DFT results

DFT (LDA) predicts that alpha-AgF2 has a density of states N(E) averaged over approximately E_F ± 0.4 eV of 0.541 states/eV per atom. DFT-PBE predicts that Nb2Ta2Zr3N7 (R3m) (on the lattice of Ti3Ta2Nb2N7) has a density of states N(E) averaged over approximately E_F ± 0.4 eV of 0.352 states/eV per atom. LDA+SOC predicts that Lu2Bi2AsCl (P3m1) (at 1 GPa) has a density of states N(E) averaged over approximately E_F ± 0.4 eV of 0.668 states/eV per atom. DFT-PBE gives Sn8C7Ge (P3m1) a density of states N(E) averaged over approximately E_F ± 0.4 eV of 0.131 states/eV per atom.